According to DFT (PBEsol), a (010)-oriented slab of ordered W0.5Mo0.5Si2 (~8 Å slab cut parallel to {001} of the tetragonal parent structure, with As occupying the outermost Si sites) (remark: doubtful) has a work function of 4.9 eV.
According to DFT (PBE), a (100)-oriented surface of orthorhombic BaSn in Cmcm, No. 63 (t_film = 8.1 Å) has a work function of 3.1 eV.
According to DFT (PBE), a (110)-oriented slab of GaCo (t ≈ 12 Å, outermost Ga atoms replaced with Ti) has a work function of 4.6 eV.
According to DFT (PBE), the (001) surface of TiVSi4 in P2/c (8.1 Å film) has a work function of 4.1 eV.
According to DFT (PBE), the (10-10) surface of PtNiTe2 in P-3m1 (7.2 Å film) has a work function of 4.5 eV.
According to DFT (PBEsol), a (100)-oriented surface of tetragonal dimanganese arsenide in P4/nmm, No. 129 (t_film = 7.1 Å) has a work function of 4.2 eV.
According to DFT (PBE), a (10-10)-oriented surface of trigonal TiMoN2 in P-3m1, No. 164 (t_film = 5.0 Å) has a work function of 4.3 eV.
According to DFT (PBEsol), the (110) surface of Li2IrGa in F-43m (4.2 Å film) has a work function of 3.5 eV.
At the PBE+D3(BJ) level, a two-dimensional structure of tetragonal RuPd4AlI2 in I4/mmm, No. 139 (thickness of 2 layers) shows a work function of 4.7 eV.
According to DFT (PBEsol), a (010)-oriented surface of MnP-type platinum silicide (t_film = 7.2 Å) has a work function of 4.9 eV. Experimentally, PtSi (Pnma) has a work function of 5.4 eV (approximate mid-value of reported values).
According to DFT (LDA), a (11-20)-oriented surface of rhombohedral AgAuSSe in R3m, No. 160 (t_film = 8.0 Å) has a work function of 6.0 eV.
At the DFT (LDA) level, a (110)-oriented surface of orthorhombic TiWSi4 in F222, No. 22 (t_film = 6.0 Å) shows a work function of 4.5 eV.
At the revPBE level, a two-dimensional structure of molybdenum ditelluride shows a work function of 4.5 eV.
According to DFT (PBE), the (0001) surface of Pt2Si3 in P63/mmc (6.0 Å film) has a work function of 4.3 eV.
According to WC, a (110)-oriented surface of tetragonal HfTi2N3 in I4/mmm, No. 139 (t_film = 6.5 Å) has a work function of 2.5 eV.
According to DFT (PBEsol), a (110)-oriented surface of orthorhombic Fe2PtPd in Pmmm, No. 47 (t_film = 4.3 Å) has a work function of 5.0 eV.